Simulation summary

α-cristobalite SiO2(101) with a single-silanol density of 4.9 nm⁻², reaction La-O-H* + AlMe3 → La-O-AlMe2* + CH4 (next cycle's ligand exchange; following O-H* + LaCp3 → O-La(C5H5)2* + CpH and then O-La(C5H5)2* + H2O → O-La(C5H5)(OH)* + CpH and then O-La(C5H5)(OH)* + H2O → O-La(OH)2* + CpH; the grafted La is bonded to two O and two OH of the surface), 1.63 nm² cell / rev-vdW-DF2//r2SCAN+rVV10 (remark: r2SCAN+rVV10 missed its lab check on barriers; the starting surface has a lower form) / reaction barrier with respect to the adsorbed initial state: 1.05 eV / TS energy relative to isolated reactants: -0.72 eV / reverse barrier from the adsorbed products: 1.19 eV
H-covered Si(110) with one adatom bound to each topmost Si, etch step (*Si)(*SiH)2SiH + NF2(g) → (*Si)(*SiH)2Si• + NHF2(g) (NF2• taking H), 1.25 nm² cell / r2SCAN+rVV10 (remark: this method missed its lab check on barriers; semilocal DFT tends to lower or remove radicals' barriers) / activation energy Ea with respect to the adsorbed reactant state: 0.40 eV / TS energy relative to isolated reactants: 0.27 eV / reverse barrier from the adsorbed products: 0.28 eV / largest forward energy span between any two states of the reaction profile, including desorption: 0.40 eV